Computed values

- monoclinic LiBe₆H₁₃ (P2₁): DFT-r2SCAN average volume per atom 8.0 Å³/atom
- hexagonal NaBaP (P6̄2m): r2SCAN+rVV10 ΔEf -0.99 eV per atom